Calculations on Sc₆O₄Se₅ (C2/m, no. 12) with r2SCAN+rVV10 yield a shear modulus of 38 GPa and a Young's modulus of 101 GPa. With r2SCAN, we obtain for K₃GaAl₈ (I4̄m2, no. 119) a shear modulus of 22 GPa and a Young's modulus of 56 GPa. Calculations on Ti₂Tc₅Ge₂ (P3m1, no. 156) with PBEsol yield a shear modulus of 93 GPa and a Young's modulus of 248 GPa. Calculations on Mg₂B (P3̄m1, no. 164) with r2SCAN yield a shear modulus of 45 GPa and a Young's modulus of 112 GPa. Calculations on cubic Li₃Bi with r2SCAN+rVV10 yield a shear modulus of 25 GPa and a Young's modulus of 58 GPa. With r2SCAN+rVV10, we obtain for Na₂CuSb (Cmcm, no. 63) a shear modulus of 17 GPa and a Young's modulus of 43 GPa. With PBEsol, we obtain for ScPd₂Ge (Fm3̄m, no. 225) a shear modulus of 13 GPa and a Young's modulus of 37 GPa. Calculations on ScHf₃Zr₂CuTe₂ (Amm2, no. 38) with r2SCAN+rVV10 yield a shear modulus of 67 GPa and a Young's modulus of 169 GPa. Calculations on Re₂Fe₃Si₈ (I4₁/a, no. 88) with r2SCAN yield a shear modulus of 139 GPa and a Young's modulus of 344 GPa. Calculations on wurtzite MgTe (P63mc) with r2SCAN+rVV10 yield a shear modulus of 13 GPa and a Young's modulus of 34 GPa. Calculations on LaCu3Mo6As2S6 (R-3) with r2SCAN yield a shear modulus of 44 GPa and a Young's modulus of 116 GPa. Calculations on TiNbRu₂ (Fm3̄m, no. 225) with PBEsol yield a shear modulus of 72 GPa and a Young's modulus of 196 GPa. With r2SCAN, we obtain for YRuWO₆ (Pna2₁, no. 33) a shear modulus of 83 GPa and a Young's modulus of 216 GPa. With r2SCAN, we obtain for Sc₁₄Ni₃Ga₃ (P4₂/nmc, no. 137) a shear modulus of 42 GPa and a Young's modulus of 107 GPa. With r2SCAN+U, we obtain for Fe₃Ge₂O₈ (C2/m, no. 12) a shear modulus of 48 GPa and a Young's modulus of 122 GPa. Calculations on Bi₃ScS₆ (R3̄, no. 148) with r2SCAN+rVV10 yield a shear modulus of 16 GPa and a Young's modulus of 44 GPa. Calculations on Ni3Be2Zn (P-3m1) with r2SCAN yield a shear modulus of 56 GPa and a Young's modulus of 151 GPa. Calculations on Na₂AgPS₄ (I4̄, no. 82) with r2SCAN yield a shear modulus of 11 GPa and a Young's modulus of 30 GPa. With r2SCAN+rVV10, we obtain for MgGa₂SnAs₄ (I4̄2m, no. 121) a shear modulus of 33 GPa and a Young's modulus of 84 GPa. With r2SCAN, we obtain for ScMg₄Ag₃In₂ (P4/mmm, no. 123) a shear modulus of 30 GPa and a Young's modulus of 78 GPa. With r2SCAN+rVV10, we obtain for K2AuAsS4 (P21/m) a shear modulus of 10 GPa and a Young's modulus of 25 GPa. Calculations on Lu₅YN₄ (R3̄m, no. 166) with r2SCAN yield a shear modulus of 58 GPa and a Young's modulus of 149 GPa. Calculations on Ge7Si (P-43m) with r2SCAN yield a shear modulus of 57 GPa and a Young's modulus of 137 GPa. Calculations on MoSi (P6̄m2, no. 187) with r2SCAN yield a shear modulus of 108 GPa and a Young's modulus of 276 GPa.